{"formula": "Al4AcLa", "sg": "P6/mmm", "xc": "r2SCAN", "calculated density [g/cm^3]": 4.87, "formation energy with respect to competing phases [meV atom⁻¹]": 14, "crystal binding energy relative to isolated atoms [eV atom⁻¹]": 4.13, "density of states at the Fermi energy [per eV per atom]": 0.54}
{"formula": "ThPbTe3", "sg": "Pnma", "xc": "r2SCAN+rVV10", "calculated density [g/cm^3]": 7.92, "crystal binding energy relative to isolated atoms [eV atom⁻¹]": 4.43}
{"formula": "SrTa2O6", "sg": "R32", "xc": "r2SCAN", "calculated density [g/cm^3]": 7.36}
{"formula": "Ra3SbO", "sg": "Pm-3m", "xc": "r2SCAN+rVV10", "calculated density [g/cm^3]": 7.92, "formation energy with respect to competing phases [meV atom⁻¹]": 88, "crystal binding energy relative to isolated atoms [eV atom⁻¹]": 3.72, "density of states at the Fermi energy [per eV per atom]": 0.50}
{"formula": "Be2CaN2", "sg": "I4/mcm", "xc": "r2SCAN+rVV10", "calculated density [g/cm^3]": 2.75, "formation energy with respect to competing phases [meV atom⁻¹]": -91, "crystal binding energy relative to isolated atoms [eV atom⁻¹]": 5.23}
{"formula": "BiAlPd2K", "sg": "I4/mmm", "xc": "r2SCAN+rVV10", "calculated density [g/cm^3]": 7.20, "crystal binding energy relative to isolated atoms [eV atom⁻¹]": 3.81, "density of states at the Fermi energy [per eV per atom]": 0.404}
{"formula": "HfGeS4", "sg": "C2/m", "xc": "r2SCAN+rVV10", "calculated density [g/cm^3]": 4.52, "formation energy with respect to competing phases [meV atom⁻¹]": 80, "crystal binding energy relative to isolated atoms [eV atom⁻¹]": 4.86}
{"formula": "Na2BH4Cl", "sg": "P-4m2", "xc": "r2SCAN", "calculated density [g/cm^3]": 1.63, "formation energy with respect to competing phases [meV atom⁻¹]": 10, "crystal binding energy relative to isolated atoms [eV atom⁻¹]": 3.17}
{"formula": "PtPd3Y2Ba2", "sg": "Pmm2", "xc": "r2SCAN", "calculated density [g/cm^3]": 7.48, "crystal binding energy relative to isolated atoms [eV atom⁻¹]": 4.60, "density of states at the Fermi energy [per eV per atom]": 0.62}
{"formula": "mercury difluoride", "sg": "Fm-3m", "xc": "r2SCAN+rVV10", "calculated density [g/cm^3]": 9.40, "crystal binding energy relative to isolated atoms [eV atom⁻¹]": 2.46, "observed": "cohesive energy 2.25 eV per atom (heats of formation)"}
{"formula": "MnBi2O6", "sg": "P42/mnm", "xc": "r2SCAN+U", "calculated density [g/cm^3]": 8.05, "formation energy with respect to competing phases [meV atom⁻¹]": 132, "density of states at the Fermi energy [per eV per atom]": 0.16}
{"formula": "AuLa", "sg": "Cmcm", "xc": "r2SCAN", "calculated density [g/cm^3]": 10.06, "formation energy with respect to competing phases [meV atom⁻¹]": -78, "crystal binding energy relative to isolated atoms [eV atom⁻¹]": 4.58, "density of states at the Fermi energy [per eV per atom]": 0.63}
{"formula": "Ti3Ge", "sg": "P-62m", "xc": "r2SCAN", "calculated density [g/cm^3]": 5.33, "formation energy with respect to competing phases [meV atom⁻¹]": 132, "crystal binding energy relative to isolated atoms [eV atom⁻¹]": 4.85, "density of states at the Fermi energy [per eV per atom]": 0.66}
{"formula": "Cu2Al", "sg": "P-62m", "xc": "r2SCAN", "calculated density [g/cm^3]": 6.86, "formation energy with respect to competing phases [meV atom⁻¹]": 66, "crystal binding energy relative to isolated atoms [eV atom⁻¹]": 3.96, "density of states at the Fermi energy [per eV per atom]": 0.21}
{"formula": "Hf2MgLiSi2", "sg": "P-4m2", "xc": "PBE", "calculated density [g/cm^3]": 7.10, "formation energy with respect to competing phases [meV atom⁻¹]": 89, "crystal binding energy relative to isolated atoms [eV atom⁻¹]": 4.65, "density of states at the Fermi energy [per eV per atom]": 0.36}
{"formula": "Ni2LaAs2", "sg": "P4/nmm", "xc": "r2SCAN", "calculated density [g/cm^3]": 7.92, "crystal binding energy relative to isolated atoms [eV atom⁻¹]": 4.72, "density of states at the Fermi energy [per eV per atom]": 0.38}
{"formula": "Ta2NbCl7", "sg": "I4/mmm", "xc": "r2SCAN+rVV10", "calculated density [g/cm^3]": 4.86, "formation energy with respect to competing phases [meV atom⁻¹]": 42, "crystal binding energy relative to isolated atoms [eV atom⁻¹]": 4.80}
{"formula": "MgCaCs2Cl6", "sg": "Fm-3m", "xc": "r2SCAN+rVV10", "calculated density [g/cm^3]": 3.22, "formation energy with respect to competing phases [meV atom⁻¹]": -2, "crystal binding energy relative to isolated atoms [eV atom⁻¹]": 3.87}
{"formula": "GaTi4VO12", "sg": "Cmm2", "xc": "r2SCAN+rVV10", "calculated density [g/cm^3]": 4.58, "formation energy with respect to competing phases [meV atom⁻¹]": 39, "crystal binding energy relative to isolated atoms [eV atom⁻¹]": 6.44}
{"formula": "V2Zr3As3", "sg": "P4/nmm", "xc": "r2SCAN+rVV10", "calculated density [g/cm^3]": 7.17, "formation energy with respect to competing phases [meV atom⁻¹]": 19, "crystal binding energy relative to isolated atoms [eV atom⁻¹]": 5.69, "density of states at the Fermi energy [per eV per atom]": 0.46}
{"formula": "AuScBa2Si2", "sg": "P-4m2", "xc": "r2SCAN+rVV10", "calculated density [g/cm^3]": 5.91, "formation energy with respect to competing phases [meV atom⁻¹]": 88, "crystal binding energy relative to isolated atoms [eV atom⁻¹]": 4.33, "density of states at the Fermi energy [per eV per atom]": 0.12}
{"formula": "Ir3Sc2Ge", "sg": "P63/mmc", "xc": "r2SCAN", "calculated density [g/cm^3]": 12.52, "formation energy with respect to competing phases [meV atom⁻¹]": 57, "crystal binding energy relative to isolated atoms [eV atom⁻¹]": 6.46, "density of states at the Fermi energy [per eV per atom]": 0.52}
{"formula": "CuZrSiAs", "sg": "P4/nmm", "xc": "r2SCAN", "calculated density [g/cm^3]": 6.62, "formation energy with respect to competing phases [meV atom⁻¹]": 14, "crystal binding energy relative to isolated atoms [eV atom⁻¹]": 4.96, "density of states at the Fermi energy [per eV per atom]": 0.15}
{"formula": "potassium scandium double molybdate", "sg": "P-3m1", "xc": "r2SCAN", "calculated density [g/cm^3]": 3.22, "formation energy with respect to competing phases [meV atom⁻¹]": -12, "crystal binding energy relative to isolated atoms [eV atom⁻¹]": 5.80, "observed": "density 3.21 g/cm³ (X-ray density)"}